rev-vdW-DF2//r²SCAN+rVV10 predicts that a neutral As atom on N's site in AlN(000-1) covered with H (H on three top atoms in four, 1.00 nm² cell) (remark: r2SCAN+rVV10 missed its lab check; includes a rearrangement of the surface) has a segregation energy from the fifth atomic layer to the top atomic layer (a covered site) (negative if favourable) of -1.52 eV, a segregation energy from the fifth atomic layer to the top atomic layer (a threefold site) (negative if favourable) of -2.99 eV and a segregation energy, L5 → L3, negative if favored of -0.19 eV.